Simulation summary

When the (001) surface of ZrTe3 (P21/m) (ending in 2 Te over Zr) is calculated with r²SCAN+rVV10, the displacement of surface tellurium atoms away from the middle of the slab is 0.01 angstrom. When the (0 0 1) surface plane of samsonite (Ag₄MnSb₂S₆) (outermost layer S, subsurface Sb) is calculated with r2SCAN meta-GGA, the displacement of surface sulfur atoms away from the middle of the slab is 0.25 angstrom. We ran r2SCAN meta-GGA on the (010) surface of Ca2Ir2InSn3 (Cm) (ending in Ca2Ir2InSn3 over Ca2Ir2InSn3) and found that its displacement of surface calcium atoms away from the middle of the slab is -0.01 angstrom, its displacement of surface iridium atoms away from the middle of the slab is -0.18 angstrom, its displacement of surface indium atoms away from the middle of the slab is 0.10 angstrom and its displacement of surface tin atoms away from the middle of the slab is 0.11 angstrom. We ran r2SCAN meta-GGA on a (0001)-oriented hexagonal MnNb₃Se₆ surface (P6₃22, no. 182) (outermost layer half a layer of Mn, subsurface 3 Se) and found that its displacement of surface manganese atoms away from the middle of the slab is -0.40 angstrom. We ran r2SCAN meta-GGA on a (101̄0)-oriented hexagonal Y₃CoAlS₇ surface (P6₃, no. 173) (outermost layer half a layer of Co, subsurface S, S, S, Y, Y, S, AlS, Y, S, S, S, S, Y, AlS, S, Y, Y, S, S, S and 2 Co) and found that its displacement of surface cobalt atoms away from the middle of the slab is -0.67 angstrom. We ran r2SCAN meta-GGA on a (0 0 1)-oriented monoclinic La₂ScRhO₆ surface (P2₁/c, no. 14) (outermost layer half a layer of La₂O₂, subsurface 2 O) and found that its displacement of surface lanthanum atoms away from the middle of the slab is -0.31 angstrom and its displacement of surface oxygen atoms away from the middle of the slab is -0.03 angstrom. We ran r²SCAN+rVV10 on a (0 0 1)-oriented monoclinic BiIn₂GaS₆ surface (P2₁/m, no. 11) (outermost layer S, subsurface S and Bi) and found that its displacement of surface sulfur atoms away from the middle of the slab is 0.16 angstrom. When a (101̄0)-oriented hexagonal Ba₃YIr₂O₉ surface (P6₃/mmc, no. 194) (outermost layer half a layer of Ba₂Y₂, subsurface O) is calculated with r2SCAN meta-GGA, the displacement of surface barium atoms away from the middle of the slab is -0.30 angstrom and the displacement of surface yttrium atoms away from the middle of the slab is -0.15 angstrom. We ran r²SCAN+rVV10 on the (100) surface of La4Sb3 (I-43d) (ending in half a plane of Sb over 2 La) and found that its displacement of surface antimony atoms away from the middle of the slab is -0.10 angstrom. When the (010) surface of K2CoCl4 (P21/c) (ending in Cl over KCl) is calculated with r²SCAN+U+rVV10, the displacement of surface chlorine atoms away from the middle of the slab is -0.02 angstrom. When a (1 1 0)-oriented orthorhombic BaSrSnSe₄ surface (Ama2, no. 40) (outermost layer Se, subsurface Se and Se) is calculated with r²SCAN+rVV10, the displacement of surface selenium atoms away from the middle of the slab is -0.18 angstrom. We ran r²SCAN+U on a (101̄0)-oriented trigonal Na₁₄Mn₂O₉ surface (P3̄, no. 147) (outermost layer Na, subsurface NaO) and found that its displacement of surface sodium atoms away from the middle of the slab is 0.08 angstrom. When the (010) surface of Ga2SnO4 (Ama2) (ending in half a plane of O over Sn) is calculated with r2SCAN meta-GGA, the displacement of surface oxygen atoms away from the middle of the slab is -0.05 angstrom. We ran r2SCAN meta-GGA on a (0 0 1)-oriented monoclinic HfAu₄Zn surface (C2/m, no. 12) (outermost layer half a layer of Zn, subsurface Au) and found that its displacement of surface zinc atoms away from the middle of the slab is -0.45 angstrom. We ran r2SCAN meta-GGA on a (0 0 1)-oriented orthorhombic Au₂Al surface (Pnma, no. 62) (outermost layer Au, subsurface Au and Al) and found that its displacement of surface gold atoms away from the middle of the slab is 0.03 angstrom. When a (1 1 0)-oriented monoclinic LuCu₂O₄ surface (C2/c, no. 15) (outermost layer half a layer of Cu, subsurface LuO) is calculated with r2SCAN meta-GGA, the displacement of surface copper atoms away from the middle of the slab is -0.17 angstrom. We ran r2SCAN meta-GGA on a (101̄1)-oriented trigonal Nb₁₀Si₆C surface (P3̄1m, no. 162) (outermost layer Nb, subsurface NbSi) and found that its displacement of surface niobium atoms away from the middle of the slab is -0.39 angstrom. When a (1 2 1)-oriented orthorhombic YAlS₃ surface (Pnma, no. 62) (outermost layer S (out of 3 S), subsurface 2 S (out of 3 S) and S) is calculated with r2SCAN meta-GGA, the displacement of surface sulfur atoms away from the middle of the slab is 0.21 angstrom. When a (1 1 0)-oriented L12 YPd₃ surface (outermost layer half a layer of Pd, subsurface YPd) is calculated with r2SCAN meta-GGA, the displacement of surface palladium atoms away from the middle of the slab is -0.20 angstrom. When a (2 0 1̄)-oriented monoclinic Hf₂TiS₆ surface (C2/m, no. 12) (outermost layer 3 S, subsurface Hf₂Ti) is calculated with r²SCAN+rVV10, the displacement of surface sulfur atoms away from the middle of the slab is 0.01 angstrom. We ran r2SCAN meta-GGA on the (100) surface of Nb3Ir (Pm-3n) (ending in half a plane of Nb over Nb2Ir) and found that its displacement of surface niobium atoms away from the middle of the slab is -0.17 angstrom. When a (1 0 1)-oriented orthorhombic Ca₂Cu₂Ga surface (Immm, no. 71) (outermost layer half a layer of Cu, subsurface Ca) is calculated with r2SCAN meta-GGA, the displacement of surface copper atoms away from the middle of the slab is -0.23 angstrom. When a (0 0 1)-oriented orthorhombic TmPtSi surface (Pnma, no. 62) (outermost layer PtSi, subsurface Tm) is calculated with r2SCAN meta-GGA, the displacement of surface silicon atoms away from the middle of the slab is -0.03 angstrom and the displacement of surface platinum atoms away from the middle of the slab is -0.30 angstrom. We ran r²SCAN+U on a (0 1 1)-oriented wolframite-type nickel tungstate surface (outermost layer O, subsurface Ni) and found that its displacement of surface oxygen atoms away from the middle of the slab is -0.09 angstrom. We ran r²SCAN+rVV10 on the (101) surface of TiSnS3 (Pnma) (ending in Sn over S and S) and found that its displacement of surface tin atoms away from the middle of the slab is -0.19 angstrom. We ran r2SCAN meta-GGA on a (1 0 1)-oriented orthorhombic ScCoP surface (Pnma, no. 62) (outermost layer ScP, subsurface Sc) and found that its displacement of surface scandium atoms away from the middle of the slab is -0.07 angstrom and its displacement of surface phosphorus atoms away from the middle of the slab is -0.10 angstrom. We ran r2SCAN meta-GGA on a (0001)-oriented rhombohedral In₆MoO₁₂ surface (R3̄, no. 148) (outermost layer 3 O, subsurface 3 O and 3 In) and found that its displacement of surface oxygen atoms away from the middle of the slab is 0.02 angstrom. We ran r2SCAN meta-GGA on a (1 0 0)-oriented monoclinic MnOF₂ surface (P2₁/c, no. 14) (outermost layer half a layer of O, subsurface half a layer of O and F) and found that its displacement of surface oxygen atoms away from the middle of the slab is 0.08 angstrom. When a (0001)-oriented hexagonal SrTiSi₃O₉ surface (P6̄c2, no. 188) (outermost layer half a layer of SrTi, subsurface 3 O) is calculated with r2SCAN meta-GGA, the displacement of surface titanium atoms away from the middle of the slab is -0.48 angstrom and the displacement of surface strontium atoms away from the middle of the slab is -0.08 angstrom. We ran r2SCAN meta-GGA on a (0 0 1)-oriented tetragonal BaIrZnGa₂ surface (P4/mmm, no. 123) (outermost layer half a layer of BaZn, subsurface IrGa₂) and found that its displacement of surface barium atoms away from the middle of the slab is 0.02 angstrom and its displacement of surface zinc atoms away from the middle of the slab is 0.07 angstrom. When a (1 0 1̄)-oriented monoclinic Ba₂P₆O₁₇ surface (P2₁, no. 4) (outermost layer O (out of BaO), subsurface half a layer of O, half a layer of O, P, O, Ba (out of BaO) and O) is calculated with r2SCAN meta-GGA, the displacement of surface oxygen atoms away from the middle of the slab is -0.11 angstrom. We ran r2SCAN meta-GGA on the (010) surface of Fe3Si4 (C2/m) (ending in Fe3Si4 over Fe3Si4) and found that its displacement of surface silicon atoms away from the middle of the slab is -0.05 angstrom.